First-principles data

| Formula | Space group | Functional | Result |
|---|---|---|---|
| AgCo₂F₆ | #2 | DFT-HSE06 | theoretical smallest direct gap 0.84 eV |
| Cs₂HgMnCl₆ | #225 | r2SCAN+U+rVV10 | TMF 44 K; Weiss constant θ -132 K; magnon bandwidth 9.1 meV; speed of the fastest magnons 7.1 km/s |
| Fr₂RbCoF₆ | #71 | r2SCAN+U | per-atom electron population of the occupied Rb(4p) states 6.0; occupied Rb 4p band center relative to the valence band maximum -7.90 eV; per-atom electron population of the occupied Co(3d) states 6.6; occupied Co 3d band center relative to the valence band maximum -4.24 eV; per-atom electron population of the occupied F(2p) states 5.7; occupied F 2p band center relative to the valence band maximum -1.82 eV |
| Ba₃Pt₂InO₉ | #194 | DFT-r2SCAN | total spin moment (SOC included) 0.15 μB per formula unit |
| Tl₂Pb₂OsO₆ | #12 | DFT-r2SCAN | volume per atom 18.2 Å^3/atom |
| AuSnSb₂ | #65 | r2SCAN+rVV10 | Au 5d contribution to N(EF) in states per eV per Au atom 0.11; Sn 5s contribution to N(EF) in states per eV per Sn atom 0.061; Sn 5p contribution to N(EF) in states per eV per Sn atom 0.55; Sb 5s contribution to N(EF) in states per eV per Sb atom 0.055; Sb 5p contribution to N(EF) in states per eV per Sb atom 0.41 |
| Cs₃RbTe₂ | #115 | r2SCAN+rVV10 | electron band mass 0.33 m0 |
| PtCu₅Zn₄ | #12 | DFT-r2SCAN | ΔHf -0.19 eV/atom |